{"compound": "wurtzite GaN", "space_group": "P63mc", "system": "Fe on Ga's site next to P on N's site, charge +1, spin 2, about C3v symmetry, nucleus: Ga with 4 N at 1.92 to 1.98 Å, 2.91 Å from the atom with the most spin, mean of 3 alike", "method": "HSE06", "remark": "may be spin-contaminated; the isotropic part lacks core polarization", "smallest-magnitude principal value of the ⁶⁹Ga hyperfine tensor [MHz]": 5.98, "⁶⁹Ga principal hyperfine coupling constant (second largest in magnitude) [MHz]": 6.55, "largest-magnitude principal value of the ⁶⁹Ga hyperfine tensor [MHz]": 8.68}